Simulation summary

| Crystal | Space group | Method | Density of states within about 0.2 eV of the Fermi level [states/eV per atom] | Spin polarisation near the Fermi level [%] | Largest spin moment on one atom [μB] |
|---|---|---|---|---|---|
| Mg6Co2Ag | P-3m1 | MS2 | 0.383 | -22.07 | 1.721 |